Q: What does LDA give for In3GaBi4 [R-3m]?
A: The density of states within about 0.2 eV of the Fermi level is 0.657 states/eV per atom.

Task: estimate the r²SCAN result for Cd4SnSiO8 [P2/m] (under an applied pressure of 4.5 GPa).
Answer: longest distance from Sn to its first shell of neighbours 2.065 Å and change in volume -2.572 %

Task: estimate the HSE06 result for Sc2LiCu2 [I4/mmm].
Answer: density of states within about 0.2 eV of the Fermi level 0.323 states/eV per atom

Task: estimate the LDA result for Sc2TiLaO6 [R3].
Answer: magnetic moment 0.1 μB per atom